Simulation summary

compound & symmetry & system & functional & remark & result \\
\hline
O diffusion along the Σ5 (310)[001] symmetric tilt grain boundary in bcc Ta & - & - & RPBE & the same calculation in r2SCAN missed its lab check & activation energy including any defect formation (along [001]) 1.01 eV; activation energy including any defect formation (along [1-30]) 1.01 eV; activation energy in the easiest direction minus the bulk's 0.12 eV; activation energy in the easiest direction minus the bulk's, plus the segregation energy -0.32 eV \\
Ni atom inserted into amorphous HfAl2O5 & - & cell average, taking the minimum-energy configuration from each cell & PBEsol on r2SCAN geometries & not checked against measurements; a learned potential made the glass & transition level above valence band (+3/+2) 0.62 eV; transition level above valence band (+2/+1) 1.75 eV; transition level above valence band (+1/0) 2.27 eV; transition level above valence band (0/-1) 3.60 eV \\
excess carbon atom in a-Ti35Al15N50 & - & in one cell, at the highest saddle of the easiest endless path, with nearby atoms N 1.41, N 1.41, Ti 2.08, Ti 2.24, Ti 2.51 Å away, without zero-point energy & DFT (r2SCAN) & not checked against measurements; the glass itself settled at a saddle, which makes this unsure; a most stable site has a host atom moved to another place, and a lower one may have been missed; for H in metallic glasses such barriers are mostly above the measured ones; a learned potential made the glass & activation energy of diffusion 3.54 eV \\
tetragonal strontium titanate & #140 & silver-for-titanium substitution, net magnetization 2 μB (q = -1), 1 μB (q = -2) & DFT (r2SCAN) & the carrier changes its orbital on the way; depends on the cell's size; may include a distortion of the host itself; such barriers missed their lab check, and real ones can be far lower & Marcus capture barrier (electron capture at charge -1) 0.02 eV; classical capture barrier from the configuration-coordinate curves (hole capture at charge -2) 0.04 eV; Marcus capture barrier (hole capture at charge -2) 0.03 eV \\
dissociation of adsorbed SiH2OC(CH3)(CHC(CH3)(O)) into acac* and SiH2* on Pt(111) & - & acac: acetylacetonate & RPBE//rev-vdW-DF2 & - & activation barrier from the adsorbed reactant 0.44 eV \\
amorphous Ga-Zn oxide (Ga:Zn = 1:5) & - & O atom (neighbours Zn at 1.91 Å (which has 4 O), Zn at 1.95 Å (4 O), Zn at 1.99 Å (4 O), Zn at 2.05 Å (4 O)), defect-free, quenched sample 7, 1 eV broadening, energy scale calibrated to ZnO's measured peak & r2SCAN with a full core hole & such values missed their lab check; a learned potential made the glass & onset of the O K-edge absorption (where the cross-section reaches 0.25 Mb) 532.28 eV; centroid of the O K-edge absorption (over 528 to 548 eV) 538.58 eV; peak energy of the O K-edge absorption (1st of 3 peaks) 534.5 eV; peak energy of the O K-edge absorption (2nd of 3 peaks) 536.6 eV; peak energy of the O K-edge absorption (3rd of 3 peaks) 545.7 eV \\
θ-alumina & - & magnesium-for-aluminum substitution, charge +1, spin 1, on the Al site with 6 O at a mean 1.93 Å, about Cs symmetry, nucleus: Mg with 6 O at 1.94 to 2.12 Å, part of the defect, 2.11 Å from the atom with the most spin & hybrid DFT (HSE06) & the isotropic part lacks core polarization & principal ²⁵Mg hyperfine value (smallest in size) 1.66 MHz; principal ²⁵Mg hyperfine value (middle in size) 1.84 MHz; principal ²⁵Mg hyperfine value (largest in size) 2.12 MHz \\
monoclinic hafnium oxide & - & pair made of a hydrogen interstitial defect and a tantalum-for-hafnium substitution, net magnetization 0 μB (q = 0), 1 μB (q = -1) & HISS + one-dimensional multiphonon theory with HSE06 coupling & from an extrapolated curve; near or past the s-wave limit, so it only shows fast capture; such values missed their lab check badly, and real capture can be far faster & direct multiphonon capture cross-section at 300 K (electron capture at charge 0) 2.8e-14 cm² \\
H loss from Si3H8* to give SiH3SiH2SiH2* and H* on the Si-terminated (10-12) facet of NbSi2 already carrying 16.3 F adatoms per nm² & - & 1.53 nm² of surface per periodic cell & optB88-vdW//rev-vdW-DF2 & the same calculation in rev-vdW-DF2 missed its lab check on clean surfaces' barriers; the layer has a lower arrangement that the search missed; the barrier may be far too high, as the path may not begin at the reactant's lowest pose; the surface itself rearranges; counts from the reactant's rearranged layer; the top may be too high, as its layer is in a higher form than the reactant's; may include a further rebuilding of the surface; it binds differently on the clean surface & energy of the transition state less that on the clean surface, both relative to the gas 2.55 eV \\
hexagonal lanthanum oxide & #164 & pair made of a zirconium-for-lanthanum substitution and a hafnium-for-lanthanum substitution, charge +1, spin 1/2, about Cs symmetry, nucleus: O with 1 Zr at 2.07 Å and 3 La at 2.40 to 2.44 Å, 2.07 Å from the atom with the most spin, mean of 2 alike & DD-PBE0 on HSE06 geometries & this charge is never the stable one & isotropic ¹⁷O hyperfine coupling a -2.96 MHz; axial ¹⁷O hyperfine coupling b (A∥ = a + 2b) -4.62 MHz; net spin on the atom (in its Voronoi cell) 0.069 electrons \\
sulfur-substituted ZnO in the wurtzite structure at an anion-site concentration of 4.17% & - & Zn48O46S2 supercell, cell shape and volume relaxed to zero stress & HSE06 on r2SCAN+rVV10 geometries & this method missed its lab check & calculated band gap (counting any defect levels) 2.48 eV \\
loss of one H from adsorbed SiH3OC(CH3)(CHC(CH3)(O)) to adsorbed SiH2OC(CH3)(CHC(CH3)(O)) plus adsorbed H on Ni/Si-terminated NiSi(010) in the b < a < c setting & - & - & RPBE//rev-vdW-DF2 & not checked against measurements; a lower, chelated state may have been missed & reaction energy (each species adsorbed separately) -0.69 eV \\
gas-phase dissociative electron attachment e⁻ + AlMe2(CH2tBu) → AlMe(CH2tBu)⁻ + CH3 & - & - & CCSD(T)//ωB97X-D3(BJ) & not checked against measurements & thermochemical threshold energy at 0 K 2.44 eV \\
cubic BAs & F-43m & As on B's site next to C on As's site, charge -1, C3v symmetry, local vibrational mode: the 4th highest of 4, 2-fold degenerate, in a phonon gap & DFT (r2SCAN) & its lab check passed, but had no case like this; the cell may be too small; may depend on the cell's size and k-points & harmonic wavenumber 392 cm-1; harmonic wavenumber (¹³C in place of ¹²C at the defect's C) 387 cm-1 \\
amorphous In-Ga-Zn oxide (In:Ga:Zn = 1:3:2) & - & O atom (bonded to 1 In and 2 Ga; 3.39 Å from the defect) at interstitial H (charge -1; as a hydroxyl; nearest metals Ga at 2.3 Å, Zn at 2.5 Å, Zn at 3.0 Å, In at 3.2 Å and Zn at 3.4 Å) & DFT (r2SCAN) & not checked against measurements; a learned potential made the glass; metals trap two of the electrons, and in HSE06 such forms are almost never as stable as charge +1; without the cell's charged background, about 0.2 eV higher per unit of positive charge; with the core hole its sign may differ & initial-state O 1s binding-energy shift (relative to its element's mean in the defect-free film) -0.27 eV; initial-state O 1s binding-energy shift (relative to the same atom without the defect) -0.36 eV \\
hydroxylated bixbyite Y2O3(111), with 3.1 bridging OH per nm² & - & C atom (in C2H5O; bonded to 3 H and C) of reacted EtOH (split into C2H5O (on Y) and H (on O)), coverage 0.52 per nm² & HSE06 ΔSCF on r2SCAN+rVV10 geometries & its lab check passed, but had no case like this; other products may be lower & core-level C 1s binding energy (from the vacuum level of the adsorbate-free surface, calibrated to one measured line) 289.07 eV \\
interstitial H in amorphous In-Hf oxide (In:Hf = 5:1) & - & - & DD-PBE0 & a learned potential made the glass; not checked against measurements; some of its traps are shallow in r2SCAN, and may ionise in a larger cell & standard deviation over samples of the transition level (+1/-1, between each charge's most stable site) 0.22 eV \\
the gas-phase dissociative ionization e⁻ + CoCp(CO)(OH2) → CoCp(CO)⁺ + H2O + 2 e⁻ & - & - & r2SCAN-D4//ωB97X-D3(BJ) & not checked against measurements; a ground state's spin is unsure & thermochemical threshold energy at 0 K 7.88 eV \\
hydroxylated α-cristobalite SiO2(101) surface with a single-silanol density of 4.9 OH/nm² & - & etch step (*O)3Si(OH) + HF(g) + NH3(g) → (*O)2SiF(OH) + *OH + NH3(g) (HF breaking the Si-O back bond, with NH3 as the proton's relay), simulation cell with a 1.63 nm² cross-section parallel to the surface & HSE06-D3(BJ)//r2SCAN+rVV10 & not checked against measurements; a proton is already shared or passed in the adsorbed state; other bonds change too & co-adsorption energy of both molecules before reaction (negative if bound) -1.76 eV \\
a-In-Ga-O (cation ratio In:Ga = 3:1) & - & In atom (bonded to 6 O at 2.03 to 2.51 Å), undefected host, quenched structure no. 7 & DFT (r2SCAN) & such values missed their lab check, which had only other elements; a learned potential made the glass; the sign means little, as η is near 1 & quadrupole coupling C_Q of ¹¹⁵In -345 MHz; field-gradient asymmetry η 0.93 \\
an interstitial O2 molecule in amorphous Ga-Zn oxide (Ga:Zn = 2:1) & - & - & HISS & a learned potential made the glass; not checked against measurements, and a related check on crystals missed & standard deviation over sites beside voids of the effective correlation energy U 0.61 eV \\
amorphous oxide with a metal composition of In:Ga:Zn = 2:1:3 & - & O atom (bonded to 1 In and 3 Zn; 2.58 Å from the defect) at interstitial H (charge +1; as a hydroxyl; nearest metals Zn at 2.4 Å, Zn at 2.5 Å, In at 2.5 Å, Ga at 2.7 Å and In at 2.7 Å) & DFT (r2SCAN) & not checked against measurements; a learned potential made the glass; includes a lasting rearrangement of the glass; without the cell's charged background, about 0.2 eV higher per unit of positive charge; with the core hole its sign may differ & initial-state O 1s binding-energy shift (relative to its element's mean in the defect-free film) -0.36 eV; initial-state O 1s binding-energy shift (relative to the same atom without the defect) 0.24 eV \\
amorphous form of In2O3 & - & O atom (bonded to 4 In; 2.72 Å from the defect) at interstitial H (charge +1; as a hydroxyl; nearest metals In at 2.5 Å, In at 2.6 Å, In at 2.7 Å, In at 2.8 Å and In at 3.0 Å) & HSE06 on r2SCAN geometries & such values missed their lab check; a learned potential made the glass; the sign means little, as η is near 1 & quadrupole coupling C_Q of ¹⁷O 0.89 MHz \\
reaction of adsorbed AlCl2 with adsorbed CuI to form adsorbed AlCl2I and an adsorbed copper atom on Al/Cu-terminated θ-CuAl2(101) & - & - & rev-vdW-DF2 & this method puts whole depositions too far uphill & reaction energy (each species adsorbed separately) 0.03 eV \\
β-Si3N4(0001) with 6.0 OH and 6.0 NH per nm² & - & band of the N-H stretch of hydrogen-bonded NH bonded to two Si (one mode per cell) at the reacting site after the step O-H* + HfCl4 → O-HfCl3* + HCl, 1.5 nm² cell & DFT-PBEsol & such values missed their lab check in r2SCAN+rVV10; the product may have lower forms & harmonic wavenumber 3361 cm-1 \\
adsorbed Ni atom on an isolated WS2 monolayer (2H polytype) with both in-plane lattice constants expanded by 4% & - & - & rev-vdW-DF2 & not checked against measurements & formation energy when neutral (from fcc Ni) 1.56 eV \\
aluminum nitride (AlN) & - & pair made of a magnesium-for-aluminum substitution and a calcium-for-aluminum substitution, charge +1, spin 3/2, about Cs symmetry, nucleus: Al with 4 N at 1.86 to 1.89 Å, 1.86 Å from the atom with the most spin, mean of 2 alike & r2SCAN on HSE06 geometries & a state with opposed spins is lower; the ground state is unsure & quadrupole coupling eQVzz/h of ²⁷Al -3.34 MHz; net spin on the atom (in its Voronoi cell) -0.004 electrons \\
amorphous oxide with a metal composition of In:Ga:Zn = 3:2:1 & - & O atom (bonded to 2 In and 1 Ga at 1.88 to 2.26 Å), undefected host, quenched structure no. 5 & HSE06 on r2SCAN geometries & such values missed their lab check; a learned potential made the glass & quadrupole coupling C_Q of ¹⁷O 4.87 MHz \\
TiAlN2 & I41/amd & Cr on Al's site, an ordered alloy & PBEsol on r2SCAN geometries & - & magnetic moment of Cr 1.21 μB \\
a shorted capacitor of tetragonal (P4mm) PbZr0.5Ti0.5O3 (001) between Rh(001) electrodes & - & 16 cation planes thick, ending in (Zr,Ti)O2 below and PbO above, ordered alloy, fcc Rh strained to fit the film, single domain & PBEsol on r2SCAN+rVV10 geometries & not checked against measurements; the electrode is strained by up to 6.0%; an interface reacted & difference between the polarities in the two interfaces' mean electron barrier (polarized up minus down) 0.34 eV; energy difference between the polarities (polarized up minus down) -0.72 J/m² \\
penetration of atomic boron into the silicon-terminated (112) surface of tetragonal-phase WSi2 & - & 1.2 × 10¹⁴ B atoms/cm², from the preferred adsorption site to the preferred site up to 2.15 Å below the surface & rev-vdW-DF2 & not checked against measurements; metastable, as a structure with a displaced host atom lies lower; not the effective barrier, as the route passes a lower minimum that would trap the atom & energy of the saddle point relative to the starting site (without zero-point energy) 0.21 eV \\
wurtzite GaN & P63mc & Be on Ga's site next to P on N's site, in its lowest form at each charge & hybrid DFT (HSE06) & not checked against measurements & change in formation energy at a hydrostatic volume change of -1.5% (charge +1, Fermi level at the valence band top) 129 meV; change in formation energy at a hydrostatic volume change of +1.5% (charge +1, Fermi level at the valence band top) -134 meV; change in formation energy at -2% biaxial strain in the (001) plane (charge +1, Fermi level at the valence band top) 140 meV; change in formation energy at +2% biaxial strain in the (001) plane (charge +1, Fermi level at the valence band top) -100 meV; change in formation energy at -1% strain under uniaxial stress along [100] in the most favourable orientation (charge +1, Fermi level at the valence band top) -55 meV; change in formation energy at +1% strain under uniaxial stress along [100] in the most favourable orientation (charge +1, Fermi level at the valence band top) -108 meV \\